We ran DFT (r2SCAN) on the recoil ejection of O from the surface of clean MgO(100) after replacing O with 2 F at 11.4 nm⁻² (outward normal impulse on the oxygen atom, bound to the surface via 4 magnesium neighbors and recessed 2.09 Å from the highest atom, 1.41 nm² simulation cell at 0 K) and found that its mean length of its O-Mg bonds to the surface before the kick is 1.98 Å, its net atomic charge from Bader analysis of the O atom about to be kicked is -1.61 e and its mean Bader charge on the bonded Mg neighbors before the kick is 1.69 e.